Simulation summary

Within rev-vdW-DF2, neutral interstitial sulfur in TaSn4S7Se3 (space group P3m1, trigonal) (45-atom host supercell) is found to have a density of states within about 0.4 eV of the Fermi level of 0.177 states/eV per atom.
Hf6CrSnPb (space group P-6, hexagonal) was studied in DFT (r2SCAN), where its formation energy equals -0.2 eV per atom.